Computed values

compound & space group & system & method & result \\
\hline
rhombohedral Ba₂RhGa & R3m, #160 & - & r²SCAN+rVV10 & density ρ 5.12 g/cm^3; formation energy with respect to competing phases 22 meV atom⁻¹; energy of cohesion 3.79 eV/atom; density of states at the Fermi level 0.94 per eV per atom \\
Mg3MnNi8 & R3m & (11-20) surface & r2SCAN & E_vac − E_F 4.14 eV \\